compound & space group & case & functional & result \\
\hline
α-Al$_{2}$O$_{3}$ & - & H interstitial (H$_{i}$), q = -1 & DFT-PBEsol & interatomic separation r(H-Al) for the 2 Al atoms closest to H 1.67 angstrom; H–Al bond-stretching stiffness for each of the 2 Al atoms closest to H 4.6 eV/Å²; interatomic separation r(H-O) for the 6 O atoms closest to H 2.13 angstrom; H–O bond-stretching stiffness for each of the 6 O atoms closest to H 4.0 eV/Å² \\
wurtzite AlN & P63mc & H on N's site, charge +2 & DFT-PBEsol & interatomic separation r(H-Al) for the 3 Al atoms closest to H 2.02 angstrom; H–Al bond-stretching stiffness for each of the 3 Al atoms closest to H -0.5 eV/Å²; distance between H and its 4th closest Al neighbour 2.54 angstrom; H–Al stretching force constant for the 4th nearest Al atom -0.9 eV/Å² \\
AlSb & F-43m & interstitial H, charge -1 & hybrid DFT (HSE06) & interatomic separation r(H-Al) for the 2 Al atoms closest to H 1.85 angstrom; d$_{NN}$(H–Sb) 2.95 angstrom; hydrogen–aluminum separation for the 3rd to 4th closest neighbouring aluminum atoms 2.99 angstrom; 2nd to 5th shortest H–Sb interatomic distance 3.14 angstrom; distance between H and its 6th closest Sb neighbour 3.45 angstrom \\